DFT results

| Crystal | Case | Functional | Generalised configuration coordinate offset ΔQ between the 0 and -1 charge states [amu^½ Å] | max. atomic displacement, 0/-1 [Å] |
|---|---|---|---|---|
| Si | vanadium in an interstitial position next to a substitutional Au impurity, total magnetic moment 2 μB for q = 0 and 3 μB for q = -1 | HISS | 1.73 | 0.12 |
| monoclinic HfO2 | O-site vacancy next to an Al substitutional on Hf, O sublattice position coordinated by 4 Hf atoms, mean separation 2.20 Å, total spin magnetization 1 μB (charge state 0), 0 μB (charge state -1), metastable state of the 0 defect | r2SCAN | 2.74 | 0.10 |